Within ωB97M-V/SMD//B3LYP-D4 with 12 explicit outer waters, the [Zn(C₂H₇O₇P₂)(H₂O)₄]⁺ cation in water (octahedral, singlet, ligand bound by 2 phosphoryl O, protonated at alcohol O and phosphoryl O ×3; ligand, in any protonation state: 1-hydroxyethane-1,1-diphosphonate) is found to have a total intrinsic atomic orbital charge on the outer waters of 0.47 e.

Si–O bond cleavage in Si(OH)₃-OSiF₃ (a cluster model of SiO₂) by HF₂⁻ in aqueous solution (3 further explicit waters, etchant at 1 mol/L, associative path) was studied in ωB97M-V/SMD//B3LYP-D4 (remark: this method missed its lab check; the change with temperature is unreliable), where its Gibbs energy barrier at 80 °C (largest rise from the reactants or any minimum reached first) equals 39.5 kJ/mol and its log10 of the Eyring rate per bond in s⁻¹ (80 °C, 1 mol/L of etchant) equals 7.0.

Within HSE06 on r2SCAN geometries, an O atom (bonded to 2 In, 1 Ga and 1 Zn; 3.15 Å from the defect) at an O vacancy (charge +2; the missing O was bonded to 1 In, 1 Ga and 2 Zn; nearest metals Zn at 2.3 Å, Zn at 2.3 Å, Ga at 2.9 Å, Ga at 3.2 Å and In at 3.7 Å) in amorphous In-Ga-Zn-O (In:Ga:Zn = 4:2:3) (remark: such values missed their lab check; a learned potential made the glass; includes a lasting rearrangement of the glass) is found to have a quadrupole coupling C_Q of ¹⁷O of -3.51 MHz.

interstitial O atom in a TiN(001)/amorphous Ta₂O₅/TiN(001) structure with 5.2 O/nm² added (1.8 Å from the electrode's outer plane at interface 2, 8.6×10¹³ per cm²) was studied in DFT-r2SCAN (remark: one site in one model; includes another atom's leaving its site; only its sign was checked against measurements), where its shift of the electron barrier (positive if the effective work function rises) equals -0.16 eV.

Within r2SCAN + Boltzmann transport with electron-phonon scattering, Li₂AuSn (F-43m) (remark: this method missed its lab check) is found to have a phonon-limited resistivity at 295 K of 10.1 μΩ cm and an electron mean free path at 295 K, as ρλ over the phonon-limited resistivity of 11.8 nm.

the Σ49 (9-14)[11-2] symmetric tilt grain boundary in bcc Mo was studied in DFT-PBEsol (remark: not checked against measurements), where its work of separation equals 4.69 J/m².

Within r2SCAN with HSE06 band edges, a germanium-for-beryllium substitution (Ge_Be) in wurtzite BeO (with the pure elements as reservoirs) (remark: an unsure finite-size correction; not checked against measurements) is found to have a formation energy with Fermi level in mid gap of 8.04 eV and a most stable charge with Fermi level in mid gap of 2 e.

Within PW6B95-D3(BJ)//ωB97X-D3(BJ), the gas-phase reaction HfCpCl3 + Si(OH)3(Si(OH)3) → Hf(Si(OH)3)CpCl2 + SiCl(OH)3 (second reactant: a molecular model of an oxygen vacancy, which is an Si-Si bond; surface modeled: silica) (remark: not checked against measurements) is found to have a reaction enthalpy at 298 K of 75.0 kJ/mol.

A random distribution of aluminum vacancies in ZrAl (Cmcm) (6.2 per 100 lattice sites, or 12% of the Al sites) was studied in DFT-PBEsol, where its shortest distance from Al to the nearest Al equals 2.53 Å, its shortest distance from Al to the nearest Zr equals 2.71 Å and its shortest distance from Zr to the nearest Zr equals 2.89 Å.

m-HfO₂(-111) with 2.3 terminal and 2.3 bridging OH nm⁻², after F substitution of 4.6 OH nm⁻² (1.31 nm² cell) was studied in RPBE//r2SCAN+rVV10, where its shift of the vacuum level from the unmodified surface (against the potential deep in the slab) equals 0.34 eV.

Within r2SCAN+rVV10, single Al atom on freestanding 1T-PtSe₂ monolayer with two Se vacancies at nearest sites on opposite faces (where it lands, in a periodic sheet of 46 atoms) is found to have a highest filled level relative to the vacuum (on the atom's side) of -5.31 eV and a lowest empty level relative to the vacuum (on the atom's side) of -5.07 eV.

Within HSE06 ΔSCF on r2SCAN geometries, a Zn atom (with a share of the trapped electrons; neighbours O at 1.92 and 2.00 Å; nearest metal Ga at 2.34 Å; 4.21 Å from the defect) at an O vacancy holding one H (charge -1; as H on metal; the missing O was bonded to 2 Ga and 1 Zn; nearest metals Ga at 1.7 Å, Zn at 1.8 Å, Ga at 2.5 Å, Zn at 3.1 Å and Zn at 3.3 Å) in amorphous ternary oxide containing gallium and zinc in a mole ratio of 1 to 5 (remark: not checked against measurements; a learned potential made the glass; metals trap two of the electrons, and in HSE06 such forms are almost never as stable as charge +1; without the cell's charged background, about 0.2 eV higher per unit of positive charge) is found to have a core-level Zn 2p binding-energy shift (relative to its element's mean in the defect-free film) of 0.54 eV.

Within LAK on r2SCAN geometries, an O atom (bonded to 2 In and 1 Ga at 1.84 to 2.13 Å) in a-InGaZnO₄ at a low density of 4.75 g/cm³ (defect-free, quenched sample 4) (remark: such values missed their lab check; a learned potential made the glass) is found to have a quadrupole coupling C_Q of ¹⁷O of 4.03 MHz.

Within ωB97M-V/C-PCM//B3LYP-D4, F⁻-induced Ge–O bond scission of Ge(OH)₃-OH in water (3 further explicit waters, etchant at 1 mol/L, an alternative to the lowest path found, associative path) (remark: this method missed its lab check) is found to have a Gibbs energy barrier at 25 °C (largest rise from the reactants or any minimum reached first) of 55.6 kJ/mol.

V_O–H complex near the a-Al₂O₃/a-InGa₃Zn₂O₈ interface (2.6 Å into the amorphous InGa3Zn2O8 from interface 1) was studied in DFT-HSE06 (remark: one site in one model; one charge is only metastable; the glass itself may hold the carrier; the passivant doesn't stay bonded at the defect; includes a wider rearrangement of the stack; this method missed its lab check), where its transition level above valence band of amorphous InGa3Zn2O8 (+3/+2) equals 3.52 eV.

Within LAK, body-centered cubic Li (r2SCAN structure) is found to have a product ρλ of resistivity and mean free path (constant mean free path) of 9.66 ×10⁻¹⁶ Ω m².